DFT results

Calculations on the a-Al0.8Si0.2O1.6/SiGe insulator-semiconductor interface with r²SCAN with hybrid band edges (remark: a learned potential made the glass; this method failed its lab check) yield an electron barrier of 2.455 eV and a hole barrier of 4.197 eV. Calculations on a TaPd3 contact to diamond (001) with r²SCAN with HSE06 band edges (remark: this method failed its lab check) yield an electron barrier of 4.01 eV and a hole barrier of 1.29 eV. Calculations on SnSe2 monolayer/Pt (100) with r²SCAN+rVV10 with HSE06 band edges (remark: the sheet didn't stay whole; this method failed a lab check: a barrier's change between two contacts, against spectra) yield an electron barrier of 0.205 eV and a hole barrier of 1.23 eV. Calculations on an YIn3 contact to BAs (001) with r²SCAN with HSE06 band edges (remark: this method failed its lab check) yield an electron barrier of 0.95 eV and a hole barrier of 0.81 eV. Calculations on Ni-for-Pt substitution at the PtSi/Si interface, PtSi(001) ∥ Si(001) (0.84 × 10¹⁴ atoms per square centimeter) with r²SCAN (remark: another sort of site lies lower; the Fermi level reaches a band edge; an idealized interface; this method failed its lab check) yield an electron barrier of 0.74 eV and a hole barrier of 0.04 eV. Calculations on a CoGa contact to c-BN (110) with r²SCAN with HSE06 band edges (remark: this method failed its lab check) yield an electron barrier of 2.97 eV and a hole barrier of 2.82 eV. Calculations on Ag (111) on a LaInO3 (100) (orthorhombic perovskite type) substrate with r²SCAN+rVV10 with HSE06 band edges yield an electron barrier of 1.39 eV. With r²SCAN+rVV10 with HSE06 band edges, we obtain for Ir(111) on Si3N4(0001) (β-silicon nitride structure) an electron barrier of 4.18 eV.